Calculated properties

The recoil ejection of O from the surface of bare bixbyite In2O3(111) (initial kinetic energy 7.03 eV on the highest O atom (O-In bonds to the surface: 3), velocity 25° from the outward normal at a random open azimuth, 1.78 nm² cell, 0 K, one trajectory) was studied in r2SCAN molecular dynamics, where its peak magnitude of the restoring force acting on the O recoil equals 4.33 eV/Å, its height of the O atom above its initial position when the force peaks equals 0.96 Å, its polar angle of the outgoing velocity as the O comes free equals 50 deg, its kinetic energy of the outgoing oxygen atom transverse to the surface normal as it comes free equals 0.49 eV, its total kinetic energy of the slab atoms at the moment the O comes clear equals 0.73 eV and its largest substrate-atom displacement u_max at the instant the emitted O gets clear equals 0.43 Å.